DFT results

r2SCAN meta-GGA run on LaTaN₂ [R-3m, rhombohedral] finished: ρλ along the worst axis = 14.9 ×10⁻¹⁶ Ω m²
r2SCAN meta-GGA run on La₂Ir₃CuAs₄ [P-4m2, tetragonal] finished: mean Bader atomic volume of lanthanum = 20.6 Å³, mean Bader atomic volume of iridium = 21.0 Å³, mean Bader atomic volume of copper = 13.6 Å³, mean Bader atomic volume of arsenic = 17.5 Å³
r2SCAN meta-GGA run on Zn₂InCr₃S₈ [R-3m, rhombohedral] finished: centroid of the occupied Cr 3d PDOS (E_VBM = 0) = -1.91 eV, S 3p electron count per atom (filled states) = 4.8, centroid of the occupied S 3p PDOS (E_VBM = 0) = -2.62 eV
r2SCAN meta-GGA run on Y₃Au₄Al₂ [C2/m, monoclinic] finished: shear modulus μ = 40.3 GPa, E-modulus = 107 GPa, lateral contraction ratio ν = 0.32, mass density = 9.67 g/cm³, inverse volume compressibility = 95.9 GPa, A^U = 0.44